Simulation summary

1. x = 1.5 composition of a-SiOₓ modeled by Si₄₄O₆₆, reaction Si-O + NH3 → Si-NH2 + H-O of one molecule with one Si-O bond, lowest found in a search over such bonds: r2SCAN+rVV10 (remark: this method missed its lab check on reaction energies; the glass is a bond-switching model) overall reaction energy from the free gas molecule and guest-free glass to the product (negative if downhill) -0.04 eV
2. monoclinic HfO₂(001) hydroxylated to 7.6 bridged OH groups/nm², O atom (bonded to Mo; accepting an H bond from O) of intact adsorbed MoO2Cl2, coverage 0.95 per nm²: r2SCAN on r2SCAN+rVV10 geometries ground-state QTAIM charge of O -0.77 e, q_Bader(O) with the core hole (hole charge included) -0.51 e, Bader electrons gained by the adsorbate upon core-hole creation (overestimates the charge transfer) 0.31
3. low-cristobalite SiO₂(101) carrying 4.9 single (Q³) SiOH groups per 100 Å², reaction O-H* + Mg(EtCp)2 → O-Mg(EtCp)* + EtCpH (first ligand exchange), 1.63 nm² cell: r2SCAN+rVV10 (remark: a ligand has slipped in that state) ZPE correction to E_ads (before reaction) -0.01 eV
4. In-Zn-O in the amorphous phase (In:Zn at. ratio 1:3), Zn atom (bonded to 5 O at 2.02 to 2.10 Å), defect-free, quenched sample 7: LAK on r2SCAN geometries (remark: such values missed their lab check; a learned potential made the glass) ⁶⁷Zn NQCC (C_Q) 17.6 MHz
5. short-circuited metal-insulator-metal stack of hexagonal wurtzite GaN(0001) with SrO-terminated SrNbO₃(001) on both sides, 8 cation planes thick, cubic perovskite SrNbO3 strained to fit the film, abrupt single-domain model: LDA on r2SCAN+rVV10 geometries (remark: not checked against measurements; an electrode reconstructed; carriers spilled into the film in r2SCAN+rVV10, so barriers and fields reflect a pinned band edge, not the interface) E_⊥ in the film (normal to the film plane, negative if opposing P) -13.9 MV/cm
6. clean GaAs(110) surface after uptake of 5.9 F atoms/nm², 1.35 nm² cell: HSE06//r2SCAN+rVV10 (remark: a rebuilt layer, which a real surface needn't reach; r2SCAN+rVV10 missed its lab check on level shifts) vacuum-level shift ΔE_vac from the unmodified surface, with the slab-interior potential as reference 1.71 eV
7. O₂ on the clean WC(0001) surface, W-terminated, coverage 1.14 per nm², intact: rev-vdW-DF2 (remark: at best metastable, as a reacted form is lower in r2SCAN+rVV10) shortest O-W bond length between adsorbate and surface 1.87 Å
8. 4H-SiC, Si_C-v_C, on the hexagonal site of C and the quasi-cubic site of C, net spin 1 μB at charge +1 and 0 μB at charge 0, in a metastable form at charge +1: HISS (remark: from an extrapolated curve; such barriers missed their lab check, and real ones can be far lower) classical h⁺ capture barrier (CCD curve crossing, q_initial = 0) 0.41 eV
9. Ge-on-Hf substitutional defect near the amorphous HfO₂/amorphous SiO₂ heterointerface, 0.1 Å into the amorphous HfO2 from interface 2, at a site bonded to 7 O: HSE06 (remark: one site in one model; a metastable level; includes a wider rearrangement of the stack; not converged with the cell's size; this method missed its lab check; includes rebonding) charge transition level above the a-HfO₂ VBM for -1 → -2, at the fixed geometry of the initial charge state 4.93 eV, reorganization energy in the final charge state, q = -1 → -2 2.35 eV, charge transition level above the a-HfO₂ VBM for -2 → -1, at the fixed geometry of the initial charge state 0.90 eV, reorganization energy in the final charge state, q = -2 → -1 1.69 eV, offset ΔQ of the potential energy minima in the configuration coordinate diagram, -1/-2 23.6 amu^½ Å
10. antipolar orthorhombic ZrO₂ (Pbca) with 6.25% of the cations replaced by La and 3.12% of the anions by F, stress-free, one quasi-random Zr30La2O62F2 cell: r2SCAN+rVV10 (remark: not checked against measurements) computed energy gap (counting any defect levels) 4.20 eV
11. gaseous CrO2(OH)(OtBu), name: (tert-butoxo)(hydroxo)dioxochromium: B2GP-PLYP-D3(BJ)//ωB97X-D3(BJ) (remark: not checked against measurements; the double hybrid and the other functionals disagree) vertical electron affinity 0.44 eV
12. hexagonal La₂O₃ [No. 164], Mn_La, charge +1, spin 3/2, about Cs symmetry, nucleus: La with 7 O at 2.32 to 2.71 Å, 3.36 Å from the atom with the most spin, mean of 3 alike: HSE06 (remark: this charge is never the stable one) spin density integrated over the atom's Voronoi cell 0.004 electrons, spin-up minus spin-down s occupation in the atom's PAW sphere 0.001 electrons, p-projected spin magnetization within the atom's PAW sphere 0.001 electrons, integrated d spin density inside the atomic PAW sphere 0.001 electrons
13. supported Zn5 cluster on the bare (10-10) facet of ZnO in the wurtzite (B4) structure, lowest form found, unreacted with the surface: rev-vdW-DF2 (remark: the same calculation in r2SCAN+rVV10 missed its lab check) island binding energy per atom with respect to well-separated adatoms (> 0 if bound) -0.01 eV, adatom detachment energy (one atom, final state an isolated adatom) 0.02 eV, energy per atom relative to the bulk metal 0.33 eV, cohesive energy per atom of the adsorbed cluster, including its bonding to the surface, vs. free atoms (positive = bound) 0.78 eV
14. ZnInGaO₄ [No. 160], Pb_In, ordered model, charge +1: r2SCAN Pb displacement from the ideal lattice site 0.02 Å
15. diamond-cubic Ge [Fd-3m], Te on Ge's site, charge +1, 1 unpaired electron, no free-carrier scattering, 1e20 defects/cm³: PBEsol (partly with r2SCAN force constants) + T-matrix and Boltzmann transport (remark: the same calculation in r2SCAN missed its lab check on dopants that give free carriers; leaves out scattering by the defect's spin or reorientation; from a small supercell, whose images affect the defect strongly; the host's gap nearly or wholly closes in this functional) avg. phonon-defect scattering rate (ΔIFC only, f = 0.5 THz) 0.040 ns⁻¹, avg. phonon-defect scattering rate (ΔIFC only, f = 1 THz) 0.79 ns⁻¹, avg. phonon-defect scattering rate (ΔIFC only, f = 1.5 THz) 7.9 ns⁻¹, avg. phonon-defect scattering rate (ΔIFC only, f = 2 THz) 38 ns⁻¹, avg. phonon-defect scattering rate (ΔIFC only, f = 3 THz) 23 ns⁻¹, avg. phonon-defect scattering rate (ΔIFC only, f = 4 THz) 8.3 ns⁻¹
16. RuTi [Pm-3m], Au migration by the vacancy mechanism, on Ru's site, paired with a vacancy of Ru: r2SCAN gold Bader net charge in the minimum-energy state -1.75 e, local magnetic moment on Au in the most stable configuration 0 μB, ground-state relaxation volume 0.6 Å³, shortest Au-Ti distance in the lowest-energy state 2.72 Å, shortest Au-Ru distance in the lowest-energy state 3.05 Å